Calculated properties

NaAlS2 (I4/mcm, tetragonal) by PBEsol, of the electrons alone, at long wavelengths → refractive index 2.205, birefringence 0.159
LiHg2InTe4 (I-42m) by PBEsol, of the electrons alone, at long wavelengths → refractive index 3.311, birefringence 0.024
AcScO3 (R-3c) by r2SCAN, of the electrons alone, at long wavelengths → refractive index 2.131, birefringence 0.052
KAg2PS4 (I-42m, tetragonal) by r2SCAN, of the electrons alone, at long wavelengths → refractive index 2.314, birefringence 0.149
LiAg(SO4)2 (P21/c, monoclinic) by r2SCAN, of the electrons alone, at long wavelengths → refractive index 2.145, birefringence 0.993
Cu3NbTeSe3 (R3m, rhombohedral) by r2SCAN, of the electrons alone → refractive index 2.731, birefringence 0.049
Na2Sr(CO3)2 (P1, triclinic) by r2SCAN, of the electrons alone, at long wavelengths → refractive index 1.539, birefringence 0.140
ordered Na0.5Li0.5S (P63/mmc, hexagonal) by r2SCAN, of the electrons alone → refractive index 1.975